We ran DFT-r2SCAN on tetragonal Ca1 Li2 S4 Si1 [I-42m] and found that its total magnetic moment per atom is 0.0 μ_B/atom.
When orthorhombic As1 Ge1 P1 Zn1 [I2_12_12_1] is calculated with evGW0, the calculated Eg is 1.7 eV.